Q: What does DFT-r2SCAN give for NbV2C (Cmcm)?
A: The minimum eigenvalue of the electron-phonon resistivity tensor ρ_e-ph at room temperature is 15.00 uOhm cm.

Task: estimate the DFT-r2SCAN result for rhombohedral Hf5N4 (R-3m, No. 166).
Answer: minimum eigenvalue of the electron-phonon resistivity tensor ρ_e-ph at room temperature 75.46 uOhm cm

Q: What does DFT-PBEsol give for monoclinic LaZnAl (C2/m, No. 12)?
A: The minimum eigenvalue of the electron-phonon resistivity tensor ρ_e-ph at room temperature is 40.16 uOhm cm, the electrical resistivity anisotropy ratio (max/min) is 1.53, the phonon-limited electrical resistivity at 77 K from the Ziman formula is 9.29 uOhm cm, the temperature coefficient of the phonon-limited resistivity at room temperature is 0.356 % per K, the Drude transport lifetime τ_tr at room temperature is 14.1 fs and the ħω_p (PBEsol) is 2.61 eV.

Q: What does DFT-r2SCAN give for Nb4SiC2 (Cmcm)?
A: The minimum eigenvalue of the electron-phonon resistivity tensor ρ_e-ph at room temperature is 43.24 uOhm cm.

Q: What does DFT-PBEsol give for YSc2O4 (Cmcm)?
A: The minimum eigenvalue of the electron-phonon resistivity tensor ρ_e-ph at room temperature is 22.34 uOhm cm, the electrical resistivity anisotropy ratio (max/min) is 6.63, the phonon-limited electrical resistivity at 77 K from the Ziman formula is 3.83 uOhm cm, the temperature coefficient of the phonon-limited resistivity at room temperature is 0.438 % per K, the Drude transport lifetime τ_tr at room temperature is 12.0 fs and the ħω_p (PBEsol) is 2.92 eV.

Q: What does DFT-r2SCAN give for orthorhombic Mg5VRh6 (Cmmm, No. 65)?
A: The minimum eigenvalue of the electron-phonon resistivity tensor ρ_e-ph at room temperature is 9.66 uOhm cm.

Q: What does DFT-PBEsol give for orthorhombic MnNi2 (Immm, No. 71)?
A: The minimum eigenvalue of the electron-phonon resistivity tensor ρ_e-ph at room temperature is 14.11 uOhm cm, the magnitude of the mean phonon-limited current spin polarization is 0.00 % and the highest spin polarisation of the phonon-limited conductivity along any direction is 0.00 %.

Q: What does DFT-r2SCAN give for orthorhombic ScNiAl2 (Cmcm, No. 63)?
A: The minimum eigenvalue of the electron-phonon resistivity tensor ρ_e-ph at room temperature is 11.49 uOhm cm.